| compound | space group | method | absorption of a small sphere in water (400 to 700 nm) [μm²/μm³] | absorption of a small sphere in water (700 to 1350 nm) [μm²/μm³] |
|---|---|---|---|---|
| CoPd7 | No. 139 | r2SCAN | 14 | 2.9 |
| NiPt2Au | No. 123 | r2SCAN | 16 | 3.2 |
| Mg12RhCu6 | No. 204 | r2SCAN | 13 | 2.1 |
| LaTiAs | No. 129 | r2SCAN | 18 | 6.3 |
| La2PdGa3 | No. 194 | r2SCAN | 13 | 4.5 |
| Hf2Cu7 | C2/m | r2SCAN | 17 | 4.4 |
| Zr2IrCu | No. 225 | r2SCAN | 20 | 5.2 |
| Sr3Zn2Al4 | No. 12 | r2SCAN | 19 | 5.8 |
| ordered Ba0.5Ca0.5AgIn | No. 164 | r2SCAN | 32 | 5.9 |
| Ag3SbSe4 | No. 121 | r2SCAN+rVV10 | 7.5 | 6.8 |
| VCr2Fe | No. 216 | r2SCAN | 11 | 3.4 |
| HfPdGa2 | Pnma | r2SCAN | 11 | 3.6 |
| TaRhPd | No. 63 | r2SCAN | 7.8 | 3.5 |
| Mg3WIr4 | No. 123 | r2SCAN | 9.7 | 4.4 |
| EuTiO3 | No. 221 | r2SCAN | 2.8 | 12 |
| Sr2AgZn3 | No. 69 | r2SCAN | 27 | 7.1 |
| SrIrGa3Al | Pmma | r2SCAN | 12 | 4.5 |
| BaSrAg | No. 107 | r2SCAN | 43 | 7.4 |
| TiZnGa2 | No. 123 | r2SCAN | 11 | 6.0 |
| Sc4GaAsTe2 | No. 10 | r2SCAN | 14 | 7.4 |
| BaMgIn11 | No. 12 | r2SCAN | 6.5 | 1.7 |
| Pd9Bi2Te | No. 123 | r2SCAN | 14 | 4.3 |
| CsRu2O8 | No. 166 | r2SCAN | 0.69 | 0.07 |
| Mg2Co12P7 | P-6 | r2SCAN | 15 | 4.1 |
| La2MgPt4Si3 | No. 115 | r2SCAN | 21 | 7.4 |
| TaRuSi | P-62m | r2SCAN | 9.9 | 3.8 |
| Ca2MgCu4Ga3 | No. 115 | r2SCAN | 32 | 3.3 |
| Sc2Mg3Ag2 | No. 12 | r2SCAN | 23 | 6.1 |
| CaScAu2Ga2 | No. 164 | r2SCAN | 16 | 7.6 |
| Sr2Mg6IrPt | No. 225 | r2SCAN | 17 | 11 |
| VRh4Pt | No. 65 | r2SCAN | 6.4 | 1.8 |
| Sc4Pd2CuGa | No. 166 | r2SCAN | 24 | 9.6 |